Calculated properties

α-PbO2 phase of TiO2 with 3 tin in place of titanium per 8 formula units, space group P1, single quasi-random configuration, relaxed stress-free cell by r2SCAN+rVV10 (remark: not checked against measurements; the α-PbO2-type cell's phonons weren't tested) -> average bond length dav of Sn 2.046 Å, effective coordination number of Sn 5.9, average bond length dav of Ti 1.945 Å, effective coordination number of Ti 5.4
anatase TiO2 with 7 Sn for Ti in 8 formula units, one quasi-random cell, stress-free, space group P-42m by r2SCAN+rVV10 (remark: not checked against measurements) -> average bond length dav of Sn 2.055 Å, minimum first-shell bond length R_min of Sn 2.031 Å, effective coordination number of Sn 6, maximum Sn displacement from the ideal position 0.03 Å, average bond length dav of Ti 1.978 Å, minimum first-shell bond length R_min of Ti 1.970 Å